SOGGA gives a neutral Ta vacancy (site 1 of 2) in Ta3Mo (Immm) (36-atom cell) a density of electronic states g(E) within roughly 0.4 eV on either side of the Fermi level of 1.033 states/eV per atom. GGA-PBEsol gives Nb16FeCo15Si16 (I-43m) (remark: doubtful) a highest spin magnetic moment among all atomic sites of 0.047 Bohr magnetons.